DFT results

Crystal, Case, Method, Remark, "Infrared intensity (per cell, field normal to the surface) [km/mol]"
alpha-cristobalite SiO2 (101) surface carrying 4.9 × 10¹⁴ single silanols/cm², "band of the bend of OH bonded to La and Si (the 3rd highest in wavenumber of 3 such; one mode per cell) at the reacting site after the step La-O-H* + HfCl4 → La-O-HfCl3* + HCl (earlier: LaCp3 binds at O-H and loses Cp as CpH, then H2O replaces the grafted group's Cp with OH, releasing CpH (twice)), 1.6 nm² cell", rev-vdW-DF2, not checked against measurements; the product may have lower forms, 1.1